compound  case  theory  energy relative to the unstrained structure [meV per atom]  uniaxial stress σ (positive in tension) [GPa]
chalcopyrite AlAgSe2  uniaxially strained by +1% along [100]  DFT-PBEsol  0.266  0.357
CdI2-type NiO2  uniaxially strained by +1.6% along [1-100]  SevenNet-0+D3(BJ) (machine-learned potential)  1.727  3.631